According to rev-vdW-DF2, Ta(N(CH3)2)3(NH2) adsorbed on N-terminated ε-TaN(10-11) has a nearest-neighbour Ta_ads–N_surf distance of 2.27 angstrom, a nearest-neighbour distance from adsorbate Ta to surface Ta of 2.87 angstrom, a nearest-neighbour N_ads–Ta_surf distance of 2.19 angstrom, a maximum Ta-N bond length within the adsorbate of 2.37 angstrom and a maximum C-N bond length within the adsorbate of 1.49 angstrom.